Calculated properties

Within r²SCAN, a (11-20)-oriented film of Ga4AlN2P3 (film thickness ~7 Å, plane indexed on the ordered lattice, Sb replacing the outermost P atoms) is found to have an ionization potential of 5.30 eV. A (001)-oriented film of Ba3Pd3Cu (film thickness ~15 Å, plane indexed on the ordered lattice, Au replacing the outermost Pd atoms) was studied in vdW-DF-cx, where its WF equals 1.49 eV.